Computed values

Compound; Space group; Functional; Cell volume per atom [Å³ per atom]
Nb6BiSb; Pm-3; DFT (PBEsol); 18